DFT results

- tetragonal MnFe3Al4 in P4/mmm: r2SCAN meta-GGA formation energy from the elements -0.2 eV/atom
- Nb5V2 in I4/mmm: r2SCAN meta-GGA formation energy from the elements 0.0 eV/atom
- CaSnN2 in Pna21: r²SCAN+rVV10 formation energy from the elements -0.6 eV/atom
- orthorhombic ZrP2 in Pnma: r2SCAN meta-GGA formation energy from the elements -1.1 eV/atom
- trigonal BaCdO2 in P3121: r2SCAN meta-GGA formation energy from the elements -2.0 eV/atom
- rhombohedral As2Te2Se in R-3m: HSE06+D3 formation energy from the elements -0.1 eV/atom
- monoclinic Cu16MgCd7Si8S32 in Cm: HSE06 hybrid DFT formation energy from the elements -0.7 eV/atom
- monoclinic Hf3Te4 in C2/m: r²SCAN+rVV10 formation energy from the elements -0.9 eV/atom
- rhombohedral Ca2Al7 in R-3m: DFT-LDA formation energy from the elements -0.2 eV/atom
- RbBaTaS4 in Pnma: r2SCAN meta-GGA formation energy from the elements -1.7 eV/atom
- orthorhombic PdGe2 in Pnnm: r2SCAN meta-GGA formation energy from the elements -0.2 eV/atom
- CaIrSn in Pnma: r2SCAN meta-GGA formation energy from the elements -0.6 eV/atom